r²SCAN predicts that InHCl2 in Immm, orthorhombic has an E_form of -0.85 eV per atom.
r²SCAN predicts that Rh3InC in Pm-3m, cubic has an E_form of -0.19 eV per atom.
r2SCAN+rVV10 predicts that TaB2PO8 in R3, rhombohedral has an E_form of -2.56 eV per atom.
r2SCAN+rVV10 gives BiMnMoTe4 in R3m an E_form of -0.20 eV per atom.
r²SCAN predicts that MgMoAs2 in P6_3/mmc, hexagonal has an E_form of -0.46 eV per atom.
r2SCAN+D4 predicts that BNH2 in P3m1 has an E_form of -0.66 eV per atom.
r²SCAN predicts that Y2InSi2 in P4/mbm, tetragonal has an E_form of -0.75 eV per atom.
r²SCAN gives Mg2IrH3 in Fmm2, orthorhombic an E_form of -0.35 eV per atom.
r²SCAN predicts that ThCoH4 in P21/m (no spin) has an E_form of -0.42 eV per atom.
r²SCAN gives chalcopyrite LiInS2 in I-42d an E_form of -1.14 eV per atom.
r2SCAN+rVV10 predicts that LiBeSb in F-43m, cubic has an E_form of -0.34 eV per atom.
r²SCAN gives TaVN2 in P-6, hexagonal an E_form of -1.28 eV per atom.
vdW-DF-cx predicts that ordered TeI0.5Cl0.5 in R3m, rhombohedral has an E_form of -0.24 eV per atom.
r2SCAN+rVV10 predicts that Cu2MgSiTe4 in P-42m, tetragonal has an E_form of -0.28 eV per atom.
r²SCAN predicts that Y2C3 in I-43d has an E_form of -0.39 eV per atom.
r²SCAN gives LiMgPtSi in F-43m, cubic an E_form of -0.67 eV per atom.